Simulation summary

- tantalum disilicide in P6<sub>2</sub>22, In interstitial migration: r²SCAN QTAIM (Bader) net atomic charge of In at the saddle point -0.29 e, transition-state indium magnetic moment 0 Bohr magnetons, relaxation volume at the saddle point 29.2 Å^3, minimum In-Si distance at the transition state 2.37 Å, minimum In-Ta distance at the transition state 2.62 Å
- hafnium carbide in Fm-3m, vacancy-mediated In diffusion, occupying the Hf lattice site, associated with a missing Hf atom: r²SCAN QTAIM (Bader) net atomic charge of In at the saddle point 0.95 e, transition-state indium magnetic moment 0 Bohr magnetons, relaxation volume at the saddle point 5.5 Å^3, minimum In-C distance at the transition state 2.38 Å
- hydroxylated bixbyite In2O3(111), with 3.4 bridging OH per nm², surface In atom (bonded to 5 O; 1.5 Å below the adsorbate-free surface's top heavy atom) beside the adsorbed product of the step O-H* + AlCl3 → O-AlCl2* + HCl, coverage 0.56 per nm²: r²SCAN on r²SCAN+rVV10 geometries (remark: the product may have lower forms) ground-state Bader charge of In 1.88 e, Bader charge on In in the core-hole state, including the charge of the hole 2.28 e
- gallium nitride, In incorporated on the Ga sublattice next to a Be interstitial (In<sub>Ga</sub>–Be<sub>i</sub>), charge +2, atom: In with 4 N at 2.09 to 2.21 Å, part of the defect: r²SCAN ground-state Bader charge of In 1.57 e